Cd3 Hg2 Se1 Te4 [R3m] by DFT-HSE06 => volume per atom 34.1 A^3/atom
Al1 Ga4 In2 P7 [Imm2] by DFT-r2SCAN => volume per atom 21.8 A^3/atom